formula, symmetry, case, functional, remark, result
HfCrAu6, P4/mmm, -, PBEsol+DMFT, not the ground state, largest long-lived d-shell local moment in the paramagnetic state 4.556 μB; maximum equal-time d-shell moment 4.607 μB
Ca2Ni4AgP3, "P-4m2, no. 115", -, PBEsol+DMFT, -, largest long-lived d-shell local moment in the paramagnetic state 0.092 μB; maximum equal-time d-shell moment 0.994 μB; quasiparticle mass renormalisation 1.284
CoAu2In, "Pmmm, no. 47", -, PBEsol+DMFT, -, largest long-lived d-shell local moment in the paramagnetic state 0.699 μB; maximum equal-time d-shell moment 1.540 μB; quasiparticle mass renormalisation 2.153
TaFe6Ga, "P4/mmm, no. 123", uniaxial [001] strain of -1.5%, PBEsol+DMFT, -, largest long-lived d-shell local moment in the paramagnetic state 1.631 μB; maximum equal-time d-shell moment 2.219 μB